Simulation summary

Pt at the coincidence-lattice interface between Cu(111) and Si-terminated 3C-SiC(111), one solute atom per 0.72 nm², matched at 13:9 surface cells, rotated by 13.9°, SiC strained by -1.4% and -1.4% | GGA-PBEsol (remark: the same calculation in r2SCAN missed its lab check; an idealized interface, with no sites tried inside the SiC; the conductor would break within itself first) | Δ(2γ_int) per solute atom in the Rice-Wang model, solute on the Cu fracture surface (negative = embrittling) 0.30 eV
cobalt substituted for tungsten at the (114)[11̄0] symmetrical tilt grain boundary in C11b-structured WSi₂, one solute atom per 0.82 nm² | r²SCAN (remark: not checked against measurements) | free-surface minus interface segregation energy per solute atom (Rice-Wang, negative = embrittling), with the most stable site on either fracture surface -0.28 eV | solute-induced change in work of separation, with the solute at its most stable site on either fracture surface -0.05 J/m^2 | surface segregation energy from a substitutional site in bulk WSi₂, solute at its most stable site on either fracture surface (negative if bound) -2.09 eV
Rh impurity at the Σ9 (114)[11̄0] symmetric tilt grain boundary in body-centered cubic Mo, one solute atom per 0.84 nm² | RPBE (remark: only its sign in r2SCAN was checked against measurements) | free-surface minus interface segregation energy per solute atom (Rice-Wang, negative = embrittling), with the most stable site on either fracture surface -0.25 eV
substitutional P on Al sites at the RuAl(110)/TiN(111) interface (N-terminated TiN), one solute atom per 1.64 nm², matched at 13:21 surface cells, rotated by 11.3°, TiN strained by 1.7% and -1.2% | RPBE (remark: the same calculation in r2SCAN missed its lab check; an idealized interface, with no sites tried inside the TiN) | free-surface minus interface segregation energy per solute atom (Rice-Wang, negative = embrittling), with the solute on the RuAl fracture surface -0.65 eV